Calculated properties

r²SCAN gives Au4Ag2Sn3 [C2/m] a crystallographic density Dx of 12.27 g/cc, a mean nearest-neighbour (NN) spacing of 2.800 angstrom, an a of 9.041 angstrom, a b-axis length of 3.566 angstrom, a length of lattice vector c of 11.68 angstrom and a lattice parameter β (conventional cell) of 102.2 °.
SOGGA gives CoTi2Ge2 [P4/mbm] a density of states within about 0.2 eV of the Fermi energy of 0.586 states/eV per atom.
MS2 gives copper gallium diselenide [I-42m] an enthalpy of formation of -0.33 eV atom⁻¹. Measurements on CuGaSe2 (I-42d) find a formation enthalpy of -316.6 kJ/mol.
optPBE-vdW gives v_{Pt}^× in Mn2PtNi5 [Pbam] (relative to the pure elements, supercell of 32 atoms) (remark: doubtful: it includes the strain energy of another functional's geometry) a defect formation energy of 1.76 eV.
PBEsol gives Mn_{Fe} (site 2 of 2) in Fe3Pt4Cu [P4/mmm] (x_Mn = 16.7%) an a of 2.705 angstrom, a length of lattice vector c of 14.67 angstrom, an average bond length at the dopant site (12 nearest neighbors) of 2.669 angstrom and a change in cell volume per atom of 0.357 %.
HSE06 gives S substituting for Br in CsO3Br [R3m] (1 in 9) an a of 6.567 angstrom, a length of lattice vector c of 8.571 angstrom, an average bond length at the dopant site (3 nearest neighbors) of 1.472 angstrom and a change in cell volume per atom of 0.098 %.
PET-OMat-S (machine-learned potential) gives CsYLuBr7 [Amm2] a mean atomic volume of 36.3 Å³ per atom.
r²SCAN+D4 gives the (110) surface plane of Rb2CdZn2O4 [C2/m] (13.1-Å-thick slab) a VBM depth below vacuum of 4.15 eV.
LDA gives a sheet of SiC [R3m] (3 layers) an orientationally averaged effective hole mass (harmonic average) of 1.407 mₑ.
HSEsol gives the (110) surface plane of MnRhTe [F-43m] (6.4-Å-thick slab) (remark: doubtful: it includes the strain energy of another functional's geometry) a surface energy of 1.07 J m-2.
r²SCAN gives La_{Ca} in Na2Li2CaBi2 [R-3m] (x_La = 14.3%) an a of 4.925 angstrom, a length of lattice vector c of 26.72 angstrom, an average bond length at the dopant site (14 nearest neighbors) of 3.520 angstrom and a change in cell volume per atom of 0.694 %.
PET-OMat-S (machine-learned potential) predicts that Ir_{Hf} in AlB2-type hafnium diboride (1-in-8 replacement) has an energy of substitution of 4.54 eV.
r²SCAN gives a thin (11-20)-oriented layer of Ti2GaN (roughly 9 angstroms thick, using the ordered phase's crystallographic axes, outermost titanium atoms replaced by hafnium) a total magnetic moment per atom of 0.07 Bohr magnetons per atom.
PBEsol gives the (110) surface plane of Y3NbRu4 [P4/mmm] (4.6-Å-thick slab) a surface energy of 1.55 J m-2.
PET-MAD-S 1.6 (machine-learned potential) predicts that Cl_{C} (site 2 of 3) in Nb8C3N5 [Amm2] (1-in-6 replacement) has an energy of substitution of 1.62 eV.
r²SCAN predicts that a substitutional vanadium impurity at the Nb site in cation-ordered rock salt lithium orthoniobate (1-in-4 replacement) has an a of 8.318 angstrom, an average bond length at the dopant site (3 nearest neighbors) of 1.737 angstrom and a change in cell volume per atom of -2.422 %.
r²SCAN+SOC predicts that Lu_{Y} in YNi2Zn3 [P6/mmm] (1-in-6 replacement) has an energy of substitution of 0.10 eV.
HSE06 gives Al substituting for Ga (site 2 of 2) in La3Ga5SnO14 [P321] (1 in 10) a theoretical widest DOS gap near the Fermi level EF of 5.251 eV and a theoretical E_gap (HOMO-LUMO) of 5.251 eV. In the lab, undoped La3Ga5SnO14 (langasite family, P321) shows a band gap of 4.6 eV.
MS0 gives v_{B}^× (5-fold site) in cesium octahydrotriborate [Cmcm] (72 atoms per supercell) a net μ_spin per cell of 1 Bohr magnetons and a largest local spin magnetic moment μ_spin of 0.240 Bohr magnetons.
HSE06 predicts that Si substituting for Ga (4-fold site) in Ca2AgGa3Al4 [C222] (1 in 9) has an energy of substitution of 0.39 eV.
LDA gives Sc substituting for Ca in CaCu3Se3 [R-3] (1 in 4) a density of states within about 0.4 eV of the Fermi energy of 0.536 states/eV per atom.
r²SCAN0 gives ordered ZrTe0.25S0.25Se1.5 [Pm] a theoretical band gap of 1.24 eV.
PBEsol gives Mo2WPt6Cu2Ni [Amm2] an enthalpy of formation of -0.27 eV atom⁻¹.
rVV10 predicts that v_{Te}^× (site 4 of 6) in BiSb2GaTe6 [Cm] (30 atoms per supercell) has an avg. 1NN radial relaxation around the defect (+ outward, − inward) of 0.119 angstrom and a displacement d_max of the most displaced host atom of 0.162 angstrom.